Calculated properties

crystal, system, theory, minimum H-Ti distance from the solute [Å], minimum H-N distance from the solute [Å], net Bader charge of the H solute [e], Voronoi polyhedral volume of the H solute atom [Å^3]
interstitial H at the Σ5 (210)[001] symmetric tilt grain boundary in rock-salt TiN, "most stable site, one solute atom per 0.80 nm²", r2SCAN, 1.82, 2.45, -0.56, 13.8